Calculated properties

* tetragonal CuNi3Li2Ge2 (space group P-4m2): r2SCAN meta-GGA V/N 11.4 A^3/atom
* MnFeO3(OH) (space group P21): r²SCAN+U V/N 8.7 A^3/atom
* RbAgS (space group Pnma): r²SCAN+rVV10 V/N 34.0 A^3/atom
* trigonal Mo2AcKO8 (space group P-3m1): HSE06 hybrid DFT V/N 20.8 A^3/atom
* orthorhombic NiCoRbH6 (space group Imma): r2SCAN meta-GGA V/N 8.6 A^3/atom
* triclinic MoO4H3 (space group P1): r²SCAN+U+rVV10 V/N 9.5 A^3/atom
* orthorhombic Cd3AsI3 (space group Amm2): r²SCAN+rVV10 V/N 36.8 A^3/atom
* hexagonal Fe3MgGe2 (space group P6/mmm): DFT (PBE) V/N 14.6 A^3/atom
* monoclinic IrAuF8 (space group P2/m): DFT (PBE) V/N 16.3 A^3/atom
* tetragonal OsTa4SiB2 (space group I4/mcm): DFT (PBE) V/N 13.5 A^3/atom
* tetragonal TaSiSe (space group P4/nmm): r2SCAN meta-GGA V/N 19.1 A^3/atom
* triclinic PbBaP2Se6 (space group P-1): r²SCAN+rVV10 V/N 27.5 A^3/atom